{"compound": "4H-SiC", "system": "hydrogen–silicon complex (H_i–Si_C), 4H host, defect with charge +1 and Cs point-group symmetry", "method": "HSE06 at r2SCAN's lattice", "shortest H–Si bond length at the defect [angstrom]": 1.480}
{"compound": "Si-I", "system": "hydrogen–selenium complex (H_i–Se_Si), q = 0, C3v", "method": "RPBE at r2SCAN's lattice", "H-Si bond distance at the defect in the 64-site cell with one k-point [angstrom]": 1.542}
{"compound": "HfSiO4", "space_group": "I41/amd", "system": "vacancy of O next to interstitial H, charge +1, Cs symmetry", "method": "RPBE at r2SCAN's lattice", "remark": "the H fills the vacancy", "bond length r(H–Si) in the defect centre [angstrom]": 1.523}
{"compound": "alpha-quartz SiO2", "system": "hydrogen–hafnium complex (H_i–Hf_Si), charge state -1, C1 symmetry", "method": "RPBE at r2SCAN's lattice", "H-Si bond distance at the defect in the 72-site cell with one k-point [angstrom]": 1.701}
{"compound": "zincblende SiGe", "system": "hydrogen–tin complex (H_i–Sn_Ge), C_3v configuration, -1 charge state, in the ordered alloy", "method": "HSE06 at r2SCAN's lattice", "remark": "the cell may be too small", "H-Si bond distance at the defect in the 64-site cell with one k-point [angstrom]": 1.598}
{"compound": "sinoite (Si2N2O)", "system": "hydrogen–vacancy complex (H_i–Va_N), charge state -2, C1 symmetry", "method": "RPBE at r2SCAN's lattice", "bond length r(H–Si) in the defect centre [angstrom]": 1.570}